HfHCpN adsorbed on Hf/N-terminated HfN(100) | r2SCAN+rVV10//rev-vdW-DF2 (remark: the same calculation in rev-vdW-DF2 missed its lab check) | formation energy (against Hf(s), CH4(g), NH3(g) and H2(g)): 2.86 eV
CH3CH(CH3)NC(CH)NCH(CH3)CH3 adsorbed on Co/Si-terminated CoSi2(110) | optB88-vdW//rev-vdW-DF2 (remark: the same calculation in rev-vdW-DF2 missed its lab check) | formation energy (against CH4(g), NH3(g) and H2(g)): 5.76 eV
HCO* on CH2CHCH2-precovered Rh(211), 2.8 CH2CHCH2 nm⁻², surface cell area 1.07 nm² | r2SCAN+rVV10//rev-vdW-DF2 (remark: the same calculation in rev-vdW-DF2 missed its lab check on clean surfaces; an adsorbed state may be short-lived; the slab's lower magnetic state isn't used) | formation energy (against CH4(g), H2O(g) and H2(g)): 1.28 eV | change in adsorption energy from the clean surface (positive if weaker): 0.32 eV
CH3CHC on Al-terminated D0₂₃-ZrAl3(110) | RPBE//rev-vdW-DF2 (remark: the same calculation in rev-vdW-DF2 missed its lab check) | formation energy (against CH4(g) and H2(g)): 3.76 eV
SiCl2CH3–NiSi(010) adsorption system (nickel/silicon surface termination, Miller indices in the b < a < c setting) | optB88-vdW//rev-vdW-DF2 (remark: the same calculation in rev-vdW-DF2 missed its lab check) | formation energy (against CH4(g), SiH4(g), HCl(g) and H2(g)): -2.66 eV
near-interface H interstitial in Al2O3/Si(001), 6.3 Å into the amorphous Al2O3 from interface 1, the upper (001) face of Si against Al2O3, bonded to 1 O at charge +1, bonded to 2 Al at charge -1, Fermi level at the VBM of Si, against H2 molecules | HISS (remark: one site in one model; its depth differs with its charge; not checked against measurements) | formation energy (charge -1): 1.78 eV
substitutional Ga on the As site near the interface of Al2O3 on cation-terminated In0.5Ga0.5As(001), 2.6 Å into the In0.5Ga0.5As from interface 1, the upper cation-terminated (001) face of In0.5Ga0.5As against Al2O3, at a site bonded to 2 Ga + 2 In, Fermi level at the VBM of In0.5Ga0.5As, against α-Ga and grey As | r2SCAN (remark: one site in one model; includes a wider rearrangement of the stack; not converged with the cell's size; its depth differs with its charge; not checked against measurements) | formation energy (charge +2): 1.19 eV | formation energy (charge +1): 1.53 eV
interstitial O near the interface of amorphous HfO2 on amorphous InGaZn4O7, 1.6 Å into the amorphous HfO2 from interface 2, bonded to 1 O at charge +2, bonded to 1 Hf + 1 In + 2 Zn at charge -2, Fermi level at the VBM of amorphous InGaZn4O7, against O2 molecules | r2SCAN (remark: one site in one model; the defect moves or rebonds away from this site; its depth differs with its charge; not checked against measurements) | formation energy (charge -1): 2.12 eV | formation energy (charge -2): 2.76 eV
CH3N(CH)CH2 on the mixed aluminum/ruthenium-terminated RuAl (110) surface | rev-vdW-DF2 (remark: this method missed its lab check) | formation energy (against CH4(g), NH3(g) and H2(g)): 2.78 eV
SiH3 adsorbed on Si-terminated TaSi2(10-12) precovered with 6.5 I per nm², 1.53 nm² cell | r2SCAN+rVV10//rev-vdW-DF2 (remark: the same calculation in rev-vdW-DF2 missed its lab check on clean surfaces; the surface itself rearranges; the layer rearranges into a higher form than its reference, and a lower one may exist; an adsorbed state may be short-lived; the search may have missed a lower arrangement of the layer) | formation energy (against SiH4(g) and H2(g)): 0.55 eV | change in adsorption energy from the clean surface (positive if weaker): 1.53 eV
O vacancy in amorphous Ga–Sn–Zn–O with a cation ratio Ga:Sn:Zn of 1:2:4, O coordination 1 Sn + 3 Zn, mean of 4 sites, Fermi level at EC, versus ½O2 | HSE06 (remark: a learned potential made the glass; not checked against measurements) | formation energy (charge +2): 3.18 eV
oxygen vacancy (V_O) in the vicinity of the β-Ga2O3(-201)/amorphous Al2O3 interface, 6.0 Å into the β-Ga2O3 from interface 1, at a site bonded to 4 Ga, Fermi level at the VBM of β-Ga2O3, against O2 molecules | HISS (remark: one site in one model; not checked against measurements) | formation energy (charge +2): -2.47 eV | formation energy (charge +1): 1.86 eV | formation energy (charge 0): 5.46 eV
HCOO on Ru(10-15) with 1.2 DMBD nm⁻² preadsorbed, 1.69 nm² cell, dmbd: 2,3-dimethylbutadiene | optB88-vdW//rev-vdW-DF2 (remark: the same calculation in rev-vdW-DF2 missed its lab check on clean surfaces) | formation energy (against H2O(g), CH4(g) and H2(g)): -0.13 eV
interstitial O near the interface of Hf0.5Zr0.5O2/SiO2 on Si(001), 1.5 Å into the amorphous SiO2 from interface 2, the first interface of SiO2 with Hf0.5Zr0.5O2, bonded to 1 O + 1 Si at charge 0, bonded to 2 Si at charge -2, Fermi level at the VBM of Si, against O2 molecules | HSE06 (remark: one site in one model; not converged with the cell's size; not checked against measurements) | formation energy (charge -2): 0.03 eV
S on O's site near the interface of amorphous SiO2 on monolayer MoS2, 3.2 Å into the amorphous SiO2 from interface 2, at a site bonded to 2 Si, Fermi level at the VBM of monolayer MoS2, against orthorhombic S8 and O2 molecules | r2SCAN+rVV10 (remark: one site in one model; not checked against measurements) | formation energy (charge 0): 3.47 eV
O interstitial in amorphous In-Ga-Zn-O (In:Ga:Zn = 3:1:1), where, in charge state 0, a peroxide bond joins an O lying 1.99 Å from Zn and 2.18 Å from In to an O lying 2.15, 2.24 and 2.64 Å from three In atoms, EF at the conduction band bottom, referenced to half the energy of O2 | HISS (remark: a learned potential made the glass; not checked against measurements, and a related check on crystals missed; one site in one model) | formation energy (charge 0): 0.42 eV
V_N near the Si3N4/GaN interface on the polar faces of GaN, N-face (000-1) GaN/a-Si3N4 interface 2, site 3.7 Å into the Si3N4, bonded to 3 Si, EF = E_VBM of GaN, μ from N2 molecules | r2SCAN (remark: one site in one model; includes a wider rearrangement of the stack; the carrier is trapped on other atoms nearby; not converged with the cell's size; not checked against measurements) | formation energy (charge 0): 1.79 eV
SiH2 adsorbed on a silicon-terminated Mo3Si(110) slab precovered with 5.9 oxygen atoms per nm², surface cell area 1.35 nm² | rev-vdW-DF2 (remark: this method missed its lab check on clean surfaces; the layer rearranges into a higher form than its reference, and a lower one may exist) | formation energy (against SiH4(g) and H2(g)): -0.83 eV | change in adsorption energy from the clean surface (positive if weaker): 0.17 eV
interstitial O in amorphous In-Zn oxide (In:Zn = 5:1), at a site where it rests at charge 0 as a peroxide ion, with O bonded to In at 2.31 Å, In at 2.36 Å, In at 2.42 Å, and O bonded to Zn at 2.06 Å, In at 2.20 Å, In at 2.39 Å, Fermi level at the conduction band minimum, against ½O2 | r2SCAN (remark: a learned potential made the glass; not checked against measurements, and a related check on crystals missed; a single hole may be bound too weakly; one site in one model; a lower form of another sort isn't counted) | formation energy (charge -1): 0.46 eV
O interstitial in amorphous In-Ga-Zn-O (In:Ga:Zn = 5:1:6), at a site where it rests at charge 0 as a peroxide ion, with O bonded to In at 2.17 Å, Zn at 2.21 Å, In at 2.55 Å, and O bonded to In at 2.13 Å, In at 2.38 Å, In at 2.41 Å, Fermi level at the conduction band minimum, against ½O2 | HISS (remark: a learned potential made the glass; not checked against measurements, and a related check on crystals missed; one site in one model) | formation energy (charge -2): -1.72 eV
Cl interstitial in amorphous In-Ga-Zn-O (In:Ga:Zn = 1:2:1), at a site where it is a chloride anion at net charge -1, Cl bound to neighboring Ga at 2.39 Å and Zn at 2.43 Å, electron chemical potential at the CBM, μ_Cl = ½μ(Cl2) | r2SCAN (remark: a learned potential made the glass; not checked against measurements; one site in one model; includes a lasting rearrangement of the glass) | formation energy (charge -1): -0.75 eV
silicon vacancy (V_Si) in the vicinity of the Si(111)-SiO2 interface, Si side of interface 2, depth 1.5 Å, site with 4 Si neighbors, EF = E_VBM of Si, Si reference | HSE06 (remark: one site in one model; includes a wider rearrangement of the stack; the carrier is trapped on other atoms nearby; not checked against measurements) | formation energy (charge -1): 4.55 eV
SiHI2 adsorbed on Ni-terminated δ-Ni2Si(100) (axes b < a < c) precovered with 2.9 CH2CHCH2 per nm², surface cell area 1.05 nm² | rev-vdW-DF2 (remark: this method missed its lab check on clean surfaces; the layer rearranges into a higher form than its reference, and a lower one may exist) | formation energy (against HI(g), SiH4(g) and H2(g)): -2.92 eV
CH3CH(CH3)N adsorbed on Al-terminated NiAl(100) | optB88-vdW//rev-vdW-DF2 (remark: the same calculation in rev-vdW-DF2 missed its lab check) | formation energy (against CH4(g), NH3(g) and H2(g)): 0.74 eV